Simulation summary

Compound & Space group & System & Method & Remark & Mean atomic volume [Å3/atom] \\
\hline
Zn$_2$MgHgSeTe$_3$ & #6 & - & DFT-HSE06 & - & 30.1 \\
RePd2PtO6 & Cmmm & - & DFT-HSE06 & doubtful: it relaxed to a cell whose proportions differ from the given one's by over 8% & 11.2 \\
K$_3$OCl & #127 & - & PET-OMAD-S+D3(BJ) (machine-learned potential) & - & 24.7 \\
PdNi$_2$O$_4$ & #65 & - & DFT-PBEsol & - & 10.3 \\
SnCuAu$_2$ & #160 & -0.5% biaxial strain in the (10-10) plane & vdW-DF-cx & - & 18.9 \\
LaBa$_3$O$_4$ & #12 & - & DFT-PBEsol & - & 19.3 \\
La2YSnN & P4/mmm & - & vdW-DF & - & 26.5 \\
AlSiP & P3m1 & -4.5% biaxial strain in the (0001) plane & DFT-r2SCAN & - & 19.1 \\
Ni$_2$SrSi & #59 & - & DFT-PBEsol & - & 18.0 \\
In$_6$PAs$_3$Sb$_2$ & #156 & - & PET-OMat-S (machine-learned potential) & - & 31.4 \\
Sc6CuAuIn4 & I4/mmm & +3% biaxial strain in the (001) plane & MACE-MPA-0 (machine-learned potential) & - & 21.6 \\
Sn$_2$AsTe & #166 & - & DFT-r2SCAN & - & 27.5 \\
GaZr$_6$Si & #187 & - & PET-OMat-S (machine-learned potential) & - & 20.4 \\
ScPdSn & F-43m & - & DFT-r2SCAN & - & 21.6 \\
HgCd$_2$SeS$_2$ & #44 & - & DFT-HSE06 & - & 26.8 \\
Cd$_5$SrSe$_6$ & #12 & - & MS-B86bl & - & 24.8 \\